Simulation summary

hydrolytic cleavage of the B–N bond of the BN cluster B(NH2)(OH)-NHB(NH2)2 in aqueous solution, aided by H3PO4, with 3 extra explicit water molecules and 1 M etchant, via an associative route; r2SCAN-D4/SMD//B3LYP-D4 (remark: this method missed its lab check); complexation free energy at 25 °C (reactant complex minus separated reactants) 1.0 kJ/mol; Gibbs energy change from the separated reactants to the first intermediate (adduct) at 25 °C -13.3 kJ/mol; relative Gibbs energy of the adduct INT2 (25 °C, separated reactants as zero) -23.4 kJ/mol; Gibbs free energy of TS3 (H transfer) relative to the separated reactants at 25 °C -14.0 kJ/mol; G_rel of the 3rd intermediate (adduct, T = 25 °C, zero at isolated reactants) -38.9 kJ/mol; free energy of the B–N bond-breaking transition state TS4 relative to the isolated reactants at 25 °C -11.8 kJ/mol
cleavage by F⁻ ion in water of the Si-O bond linking Si(CH2CH2CF3)(CH3)2 and OSiH3 in a cluster model of a silylated oxide or low-k film, with 3 extra explicit water molecules and 1 M etchant, via an associative route; PBE0-D3(BJ)/SMD//B3LYP-D4 (remark: this method missed its lab check); complexation free energy at 25 °C (reactant complex minus separated reactants) 38.7 kJ/mol; G(TS1) − G(separated reactants) for Si–F formation at 25 °C 96.3 kJ/mol; free energy of the adduct intermediate relative to the isolated reactants at 25 °C 88.3 kJ/mol; Gibbs energy of the Si–O cleavage transition state (TS2) at 25 °C measured from the reactants at infinite separation 89.6 kJ/mol; relative free energy of the product complex (PC) at 25 °C, with the sum of the isolated reactants set to zero 58.0 kJ/mol